aminated (001) facet of monoclinic HfO2 with bridge sites occupied by NH2 at 3.8 groups/nm² and OH at 3.8 groups/nm², reaction Mo(CO)6 → MoC6O6* (in which its C bonds to the surface's O), 1.06 nm² cell, gas at 10 Pa; transition-state theory on HSE06-D3(BJ)//r2SCAN+rVV10 (remark: r2SCAN+rVV10 missed its lab check on sticking probabilities; the slab has a lower form; with estimated vibrations); log10 of the first-order rate constant for reaction of the adsorbed species, in s⁻¹, at 250 °C 5.4